Ti3InN in C2/m, point defect Si_In, 1 out of 6 | GGA-PBEsol | substitutional energy -0.88 eV
cubic V3Si, point defect Ru_V, 1 out of 24 | r²SCAN | substitutional energy -1.10 eV